DFT results

Crystal & Space group & System & Theory & Calculated energy band gap [eV] & observed \\
\hline
Ba$_4$AgAuO$_4$F$_2$ & C2/m, no. 12 & - & AM05 & 2.58 & - \\
Hf2CrB6 & P6/mmm & - & DFT-r2SCAN & 0.00 & - \\
CaI$_2$ & R$\bar{3}$m, no. 166 & - & HSEsol & 4.60 & CaI2 (P-3m1): band gap = 6.0 eV \\
Pd8AuZn2 & C2/m & (001) surface, 11.8 Å film & HSE12 & 0.00 & - \\
Ni2 Si2 Sm1 & No. 139 & - & r²SCAN+SOC & 0.00 & - \\
Zn$_5$CdS$_2$SeTe$_3$ & Cm, no. 8 & - & revPBE0 & 2.54 & - \\
CoSI & C2/m, no. 12 & atomically thin sheet, 1 ML & SCAN+rVV10 & 0.98 & - \\
Cs$_2$NbSeCl$_5$ & I4mm, no. 107 & - & MS2 & 1.95 & - \\
Cu7GaSi2 & I4/mmm & - & DFT-HSE06 & 0.00 & - \\
YSc4GaN6 & P3m1 & - & DFT-HSE06 & 1.24 & - \\
CoFePd3Ni3 & P4mm & - & DFT (LDA) & 0.00 & - \\
NaBaSrO$_6$At & F$\bar{4}$3m, no. 216 & - & DD-RSH-CAM & 4.27 & - \\
NbAsO$_5$(100) slab & P4/n, no. 85 & 16.5 Å thick layer & DFT-r2SCAN & 2.73 & - \\
ordered GaTe$_{0.25}$Se$_{0.25}$S$_{0.5}$ & Pm, no. 6 & atomically thin sheet, 1 ML & HSE06+D3 & 2.33 & - \\
monoclinic MnSc2C2(010) surface & C2/m & 9.3 Å slab & DFT-HSE06 & 0.00 & - \\
RuNi$_3$Al$_4$ & P4/mmm, no. 123 & - & DFT-HSE06 & 0.00 & - \\